First-principles data

r²SCAN run on trigonal Cr3NiSb4 (space group P-3m1) finished: Ni magnetic moment = 0.58 μB
r²SCAN run on Cu3MnS4 (space group Pmn21) finished: Mn magnetic moment = 3.04 μB
r²SCAN+U run on monoclinic MnV3(PO4)4 (space group Pm) finished: Mn magnetic moment = 3.97 μB
r²SCAN run on orthorhombic Ti2V2Ga3 (space group Cmmm) finished: V magnetic moment = 0.10 μB
r²SCAN run on orthorhombic V3Rh2Ir (space group Ima2) finished: Ir magnetic moment = -0.04 μB
r²SCAN run on triclinic NaCuZr2F11 (space group P-1) finished: Cu magnetic moment = 0.80 μB
r²SCAN run on trigonal CsCd2F6 (space group P-31m) finished: Cd magnetic moment = 0.11 μB, F magnetic moment = 0.14 μB
r²SCAN+U run on monoclinic Ca2MnAlO6 (space group P2_1/c) finished: Mn magnetic moment = 2.46 μB